DFT (r2SCAN) predicts that Gd3Ag3GeSi2 (P-62m) has a Ge 4s electron count per atom (filled states) of 1.5, a Ge 4s-band center vs. E_F (occupied states) of -8.54 eV, a Ge 4p electron count per atom (filled states) of 3.3, a Ge 4p-band center vs. E_F (occupied states) of -2.44 eV, a Si 3p electron count per atom (filled states) of 3.2 and a Si 3p-band center vs. E_F (occupied states) of -2.27 eV.

DFT (r2SCAN) gives IrO4PbTl (Imma) a Pb 6p electron count per atom (filled states) of 0.9, a Pb 6p-band center vs. E_F (occupied states) of -4.49 eV, an Ir 5d electron count per atom (filled states) of 6.7, an Ir 5d-band center vs. E_F (occupied states) of -3.41 eV, an O 2p electron count per atom (filled states) of 4.8 and an O 2p-band center vs. E_F (occupied states) of -4.21 eV.

r2SCAN+rVV10 predicts that K2S6Y2Zr (C2/m) has a K 3p electron count per atom (filled states) of 6.0, a K 3p-band center vs. VBM (occupied states) of -12.83 eV, an Y 4d electron count per atom (filled states) of 1.8, a Zr 4d electron count per atom (filled states) of 2.5, a S 3p electron count per atom (filled states) of 4.8 and a S 3p-band center vs. VBM (occupied states) of -1.66 eV.

DFT (r2SCAN) predicts that Ag2Ga9In3 (Immm) has an Ag 4d electron count per atom (filled states) of 9.7, an Ag 4d-band center vs. E_F (occupied states) of -5.49 eV, an In 5s electron count per atom (filled states) of 1.3, an In 5s-band center vs. E_F (occupied states) of -4.13 eV, an In 5p electron count per atom (filled states) of 1.5 and an In 5p-band center vs. E_F (occupied states) of -4.23 eV.